Calculated properties

| crystal | symmetry | system | method | remark | result |
|---|---|---|---|---|---|
| InSbSn2 | I-42d | (110) surface plane, 7.0 Å slab | HSE06 | - | density of states within about 0.2 eV of the Fermi level 0.150 states/eV per atom |
| Mo2S3Se | R3m | I_{Se} (site 1 of 2), 1/6 substitution | r²SCAN | doubtful: it includes the strain energy of another functional's geometry | substitution energy 1.91 eV |
| CuZnBi | F-43m | (110) surface, 10.9 Å film | HISS | - | theoretical band gap 0.00 eV |
| La3YO6 | R-3 | Ca substituting for La, 1 in 12 | r2SCAN+D3(BJ) | - | net spin moment of the cell 0.992 μB; largest spin moment on one atom 0.102 μB |
| NbO4Rh | P2/c | (010) surface plane, 11.4 Å slab | BEEF-vdW | - | ionization energy 6.79 eV |
| CoNi2Pt3 | C2/m | (010) surface plane, 8.0 Å slab | HSE06 | - | theoretical band gap 0.00 eV |
| γ2-Al8Cr5 | - | Mo_{Cr} (next to 3 Al and 9 Cr), 1/10 substitution | PBEsol | - | lattice constant a 12.77 Å; lattice constant c 7.814 Å; mean distance from the doped site to its 12 nearest neighbours 2.582 Å; change in volume per atom 2.025 % |
| AlGaSSe2 | Cc | (010) surface plane, 17.2 Å slab | PBEsol | - | ionization energy 5.93 eV |
| SnGe4C | I-4m2 | (100) surface, 7.6 Å film, hydrogen-capped | rMS-RPBEl | doubtful: it includes the strain energy of another functional's geometry | surface energy relative to the bulk and H2 molecules -0.220 J/m² |
| CuGa5Pd6 | P2/m | (001) surface plane, 12.3 Å slab | HSE12s | doubtful: it includes the strain energy of another functional's geometry | surface energy 1.03 J/m2 |
| InNi2Sn | Pmm2 | Sn_{In}^{0} (next to 1 In, 6 Ni and 2 Sn), 24-atom host supercell, chemical potentials taken from the elemental phases | r²SCAN | - | formation energy 0.09 eV |
| AgNiRu2 | Cmmm | Ir_{Ru}, 1/18 substitution | SG4 | doubtful: it includes the strain energy of another functional's geometry | substitution energy -0.20 eV |
| InSSc2 | R-3m | (11-20) surface plane, 3.5 Å slab | HSE06 | - | theoretical band gap 0.00 eV |
| Ba2Cu2Cr2Te5S | Pm | - | r²SCAN | - | density of states within about 0.4 eV of the Fermi level 0.212 states/eV per atom; spin polarisation near the Fermi level 88.29 %; largest spin moment on one atom 3.315 μB |
| U2Ir2In | P4/mbm | - | HSE06 | - | density of states within about 0.4 eV of the Fermi level 0.630 states/eV per atom; spin polarisation near the Fermi level 23.61 %; largest spin moment on one atom 1.859 μB |
| orthorhombic diantimony triselenide | Pnma | Ti_{Sb} (3-fold site), 1/16 substitution | optB88-vdW | - | net spin moment of the cell 1 μB; largest spin moment on one atom 0.865 μB |
| Al6AsSb5 | C2 | (100) surface plane, 12.9 Å slab | LDA | - | electron affinity 4.42 eV |
| C2SZr3 | P6_3/mmc | S_{C}^{0}, 48 atoms/cell | r²SCAN | - | density of states within about 0.4 eV of the Fermi level 0.287 states/eV per atom |
| MgAgSb | I-4c2 | Cd substituting for Ag (9-fold site), 1 in 8 | r²SCAN | doubtful: the cells may differ in a second way, such as a distortion that only some of them made, so their differences needn't come from the stated change | lattice constant a 9.085 Å; lattice constant c 13.33 Å; mean distance from the doped site to its 9 nearest neighbours 3.040 Å |
| GeO8TiZr2 | Imm2 | (010) surface plane, 9.9 Å slab | HISS | doubtful: it includes the strain energy of another functional's geometry | surface energy 0.89 J/m2 |
| Al4Ga2InN7 | R3m | v_{Al}^{0} (site 3 of 4), 42-atom host supercell, chemical potentials taken from the elemental phases | mBEEF | doubtful: it includes the strain energy of another functional's geometry | formation energy 8.58 eV |
| Lu2MoO6 | I-42m | Y_{Lu}, 1/8 substitution | LDA | - | theoretical widest gap near the Fermi level 3.493 eV; theoretical gap between filled and empty levels 3.493 eV |
| Al2Ga4InP7 | R3m | Ga_{P}^{0} (site 4 of 7), 42 atoms/cell | r2SCAN+D4 | doubtful: the moment doesn't fit the electron count, so bands are partly filled on this k-mesh | net spin moment of the cell 1.746 μB; largest spin moment on one atom 0.263 μB |
| Mg4NbPd5 | P4/mmm | - | r²SCAN | - | lattice constant a 2.982 Å; lattice constant c 17.68 Å |
| AlTi2W | P4/mmm | (110) surface plane, 4.6 Å slab | rMS-RPBEl | - | work function 4.28 eV |
| NaO6Pb2Ru | P2_1/c | (001) surface plane, 4.0 Å slab | PBEsol | - | electron affinity 4.60 eV |
| Rh4PdGa5 | P4/mmm | (101) surface, 11.6 Å film | LDA | - | density of states within about 0.2 eV of the Fermi level 0.468 states/eV per atom |
| Fr2VBr6 | Fm-3m | Ga substituting for V, 1 in 4 | r²SCAN | - | net spin moment of the cell 2.177 μB; largest spin moment on one atom 0.900 μB |
| AgPt3 | R-3m | (11-20) surface plane, 5.5 Å slab | HSE06 | - | density of states within about 0.2 eV of the Fermi level 0.661 states/eV per atom |
| orthorhombic copper cadmium germanium selenide | - | (010) surface plane, 13.7 Å slab | SOGGA | doubtful: it includes the strain energy of another functional's geometry | surface energy 0.50 J/m2 |
| Co2La6Rh | P-31m | (11-20) surface plane, 13.9 Å slab | PBEsol | - | surface energy 0.94 J/m2 |
| NaRbS2Zn | C2/c | - | r2SCAN+SOC | doubtful: it includes the strain energy of another functional's geometry | formation energy -1.22 eV/atom |